[DFT-PBEsol] GaSc3N4 (P-6m2): lowest zone-center optical phonon frequency (negative if imaginary) = 142.0 cm-1, relative permittivity εr (electronic contribution, averaged over directions) = 7.609, static refractive index n(0) averaged over directions = 2.758
[DFT-PBE] TiWIn6 (C2/m): atomic volume = 21.0 Å^3/atom
[PBE+D3(BJ)] trigonal SnTiS4 (P-3m1), in the unit cell of ZrSnS4: mean nearest-neighbour (NN) spacing = 2.531 Å, ⟨d⟩ from the Ti site to its 6 NNs = 2.481 Å
[DFT-PBEsol] tetragonal TaScO4 (P-4m2), pressurized to 10 GPa: average electron effective mass = 0.62 mₑ
[DFT-PBE] hexagonal AgCo (P-6m2): total magnetic moment per atom = 0.87 μB/atom
[DFT-PBEsol] orthorhombic Sn2HfGeO8 (Cmm2), [100] axis strained uniaxially by +3%: computed band gap Eg = 1.82 eV
[DFT-r2SCAN] cubic ordered LiTa0.5Nb0.5O3 (Fm-3m), pressurized to 10 GPa (remark: doubtful): mh* (harmonic average over directions) = 1.560 mₑ
[BLYP+SOC] hexagonal WTiN2 (P-6m2): DOS near EF (about ±0.2 eV) = 0.242 states/eV per atom, ⟨vF⟩ = 2.207 10⁵ m/s
[DFT-HSE06] cubic perovskite BaGeO3 (Pm-3m), pressurized to 8 GPa: computed band gap Eg = 0.91 eV
[PBE0] cubic AlCo4CuSe8 (F-43m), [111] axis strained uniaxially by -1.5%: computed minimum vertical band gap = 2.333 eV
[DFT-r2SCAN] YTaO4 (P-4m2): computed band gap Eg = 2.83 eV [experiment: YTaO4 (phase not stated): optical gap = 5.0 eV (luminescence excitation spectrum)]
[PBE+U] monoclinic ordered Hf0.25Zr0.5Ti0.25O2 (Pm), [100] axis strained uniaxially by +2.4%: computed band gap Eg = 3.57 eV